First-principles data

| Crystal | Symmetry | Case | Functional | Remark | Result |
|---|---|---|---|---|---|
| cubic diamond (C) | - | substitutional La (LaC), charge 0, 1 unpaired e⁻, defect conc. 1E20/cm³ | HSE06 (partly with r²SCAN force constants) + T-matrix and Boltzmann transport | the same calculation in r2SCAN missed its lab check; leaves out scattering by the defect's spin or reorientation; rough, as its electronic state depends on the k-points; the force constants are rough | reduction of the lattice thermal conductivity at 300 K 85 %; added thermal resistivity at 300 K 2.2 m K/kW |
| SnO2 | P42/mnm | (101) surface, rutile-type structure, 15.9 Å slab, relaxed in the 1×1 cell, cut between atomic planes 1.03 Å apart, with O outermost on both sides, for the O atom 1.57 Å below the outermost atom | r2SCAN | - | outward displacement from the bulk site 0.08 Å; lateral displacement from the bulk site 0.02 Å; Bader charge -1.26 e; shortest O-Sn distance 2.111 Å |
| near-interface Ga dangling bond with three As back-bonds at HfO2/GaAs(110) | - | 1.0 Å into the GaAs from interface 2, the lower (110) face of GaAs against HfO2, total charge 0, reaction: Ga• + HCl → Ga-Cl + H | r²SCAN+rVV10 + transition-state theory with a kT/h prefactor | one path at one site in one model; the released atom ends up bonded, not free; not checked against measurements | log10 of the zero-point-corrected reverse rate per second (at 125 °C) -1.8; log10 of the zero-point-corrected reverse rate per second (at 400 °C) 4.5 |
| reaction of Ni(CH2CHCH2)2 with HBr to form Ni(CH2CHCH2)Br and CH3CHCH2 in the gas phase | - | - | r²SCAN-D4//ωB97X-D3(BJ) | the same calculation in ωB97M-V missed its lab check on activation energies | activation enthalpy at 298 K (from separated reactants, singlet path) -6.0 kJ/mol |